Simulation summary

r²SCAN predicts that AuCuSc₄C₂ (No. 187) has a real part of the dielectric function at 633 nm of 15 and an Im(ε) at 633 nm of 19. r²SCAN gives Pd₅Rh₄Ge₄ (No. 87) a real part of the dielectric function at 633 nm of -0.99 and an Im(ε) at 633 nm of 19. r²SCAN predicts that SnNiDy (No. 189) has a real part of the dielectric function at 633 nm of -0.30 and an Im(ε) at 633 nm of 24. r²SCAN predicts that Al₂CuMn (No. 123) has a real part of the dielectric function at 633 nm of 0.58 and an Im(ε) at 633 nm of 26. r²SCAN predicts that Ni₄RbAs₃ (No. 123) has a real part of the dielectric function at 633 nm of -8.5 and an Im(ε) at 633 nm of 16. r²SCAN predicts that Al₄PdNiY₂ (No. 38) has a real part of the dielectric function at 633 nm of -3.2 and an Im(ε) at 633 nm of 20. r2SCAN+rVV10 predicts that Zn₇Rb₄As₇ (No. 63) has a real part of the dielectric function at 633 nm of 10 and an Im(ε) at 633 nm of 3.3. r²SCAN gives Ag₄CuY₅ (No. 123) a real part of the dielectric function at 633 nm of -3.7 and an Im(ε) at 633 nm of 6.3. r²SCAN gives RhZr₃Hf₂ (No. 65) a real part of the dielectric function at 633 nm of -5.7 and an Im(ε) at 633 nm of 21. r²SCAN predicts that NiCoMn₆ (No. 123) has a real part of the dielectric function at 633 nm of 1.2 and an Im(ε) at 633 nm of 37. r²SCAN predicts that Ga₁₁RhSr (No. 12) has a real part of the dielectric function at 633 nm of -19 and an Im(ε) at 633 nm of 32. r²SCAN predicts that Rh₄Sc₄Y₅ (No. 87) has a real part of the dielectric function at 633 nm of -0.12 and an Im(ε) at 633 nm of 16. r²SCAN gives WRh5Ga4 (P4/mmm) a real part of the dielectric function at 633 nm of 0.44 and an Im(ε) at 633 nm of 19. r²SCAN gives FeNiPd (I4mm) a real part of the dielectric function at 633 nm of -10 and an Im(ε) at 633 nm of 24. r²SCAN gives Ga₃Pt₄TaCa₂ (No. 115) a real part of the dielectric function at 633 nm of -4.0 and an Im(ε) at 633 nm of 25. r²SCAN gives Sc3RuZn2 (P4/mmm) a real part of the dielectric function at 633 nm of 3.3 and an Im(ε) at 633 nm of 18. r²SCAN predicts that SnIr₅Y₂Si₂ (No. 127) has a real part of the dielectric function at 633 nm of 5.5 and an Im(ε) at 633 nm of 15. r2SCAN+rVV10 gives Ag₂Te (No. 90) a real part of the dielectric function at 633 nm of 15 and an Im(ε) at 633 nm of 5.8. r2SCAN+rVV10 predicts that CaLa2ZnN (P4/mmm) has a real part of the dielectric function at 633 nm of 0.21 and an Im(ε) at 633 nm of 12. r²SCAN predicts that Ga₁₁ZnTi₄ (No. 99) has a real part of the dielectric function at 633 nm of 11 and an Im(ε) at 633 nm of 29. r²SCAN gives Nb2V3Cr (R-3m) a real part of the dielectric function at 633 nm of 1.6 and an Im(ε) at 633 nm of 40. r²SCAN predicts that SnCu₄Sb (No. 216) has a real part of the dielectric function at 633 nm of -16 and an Im(ε) at 633 nm of 37. r²SCAN gives Ni₄LaGe₂ (No. 166) a real part of the dielectric function at 633 nm of -4.0 and an Im(ε) at 633 nm of 14. r²SCAN gives Ag₂ZrSc (No. 99) a real part of the dielectric function at 633 nm of -0.18 and an Im(ε) at 633 nm of 24. r²SCAN predicts that AlCu₂Pd₆ (No. 69) has a real part of the dielectric function at 633 nm of -9.3 and an Im(ε) at 633 nm of 17. r2SCAN+rVV10 predicts that La₈Ge₃Te₄S (No. 166) has a real part of the dielectric function at 633 nm of 6.0 and an Im(ε) at 633 nm of 7.1. r²SCAN gives Zr₅S₈ (No. 12) a real part of the dielectric function at 633 nm of 2.5 and an Im(ε) at 633 nm of 3.5. r²SCAN gives Mg6IrPt2 (P-3m1) a real part of the dielectric function at 633 nm of -8.6 and an Im(ε) at 633 nm of 18. r²SCAN predicts that Ag5Al (Pmmn) has a real part of the dielectric function at 633 nm of -15 and an Im(ε) at 633 nm of 4.3. r²SCAN gives Ti6PtSb2 (P-62m) a real part of the dielectric function at 633 nm of -2.1 and an Im(ε) at 633 nm of 22. r²SCAN gives BiAu₂Pd₆ (No. 12) a real part of the dielectric function at 633 nm of -12 and an Im(ε) at 633 nm of 22. r²SCAN predicts that Ni₃TaSe₄ (No. 215) has a real part of the dielectric function at 633 nm of 5.4 and an Im(ε) at 633 nm of 2.5.